{"formula": "SiOCH model surface of methylated a-SiO2 (2.8 Si-CH3/nm², 1.4 OH/nm²)", "case": "1-hexene adsorbed, slab cell with a surface area of 1.45 nm²", "xc": "transition-state theory on optB88-vdW//r²SCAN+rVV10", "remark": "not checked against measurements; one patch of a glass that a learned potential made; the slab may have a lower form", "kB T² d ln k_des/dT for molecular desorption at 250 °C [eV]": 0.75, "log10 of the molecular desorption rate constant in s⁻¹ at 150 °C": 8.1, "log10 of the molecular desorption rate constant in s⁻¹ at 250 °C": 9.9, "log10 of the molecular desorption rate constant in s⁻¹ at 350 °C": 11.0, "log10 of the molecular desorption rate constant in s⁻¹ at 450 °C": 11.8}
{"formula": "a-Si3N4 with 4.3 NH2/nm² and 4.3 NH/nm²", "case": "Si3H8 adsorbed, slab cell with a surface area of 1.16 nm²", "xc": "transition-state theory on r²SCAN+rVV10", "remark": "not checked against measurements; one patch of a glass that a learned potential made; the slab has a lower form", "kB T² d ln k_des/dT for molecular desorption at 250 °C [eV]": 0.49, "log10 of the desorption prefactor of the molecularly adsorbed species in s⁻¹ at 250 °C": 17.1, "log10 of the molecular desorption rate constant in s⁻¹ at 150 °C": 11.2, "log10 of the molecular desorption rate constant in s⁻¹ at 250 °C": 12.4, "log10 of the molecular desorption rate constant in s⁻¹ at 350 °C": 13.1}
{"formula": "clean W(110)", "case": "benzotriazole adsorbed, slab cell with a surface area of 1.13 nm²", "xc": "transition-state theory on optB88-vdW//r²SCAN+rVV10", "remark": "not checked against measurements", "kB T² d ln k_des/dT for molecular desorption at 250 °C [eV]": 3.48, "log10 of the molecular desorption rate constant in s⁻¹ at 150 °C": -21.7, "log10 of the molecular desorption rate constant in s⁻¹ at 250 °C": -13.7, "log10 of the molecular desorption rate constant in s⁻¹ at 350 °C": -8.4, "log10 of the molecular desorption rate constant in s⁻¹ at 450 °C": -4.5}
{"formula": "a-Al2O3 slab with 7.2 surface OH per nm²", "case": "trimethylindium adsorbed, slab cell with a surface area of 1.11 nm²", "xc": "transition-state theory on HSE06-D3(BJ)//r²SCAN+rVV10", "remark": "not checked against measurements; includes a surface proton's move; one patch of a glass that a learned potential made; the slab has a lower form", "kB T² d ln k_des/dT for molecular desorption at 250 °C [eV]": 1.24, "log10 of the molecular desorption rate constant in s⁻¹ at 150 °C": 3.2, "log10 of the molecular desorption rate constant in s⁻¹ at 250 °C": 6.1, "log10 of the molecular desorption rate constant in s⁻¹ at 350 °C": 8.0, "log10 of the molecular desorption rate constant in s⁻¹ at 450 °C": 9.3}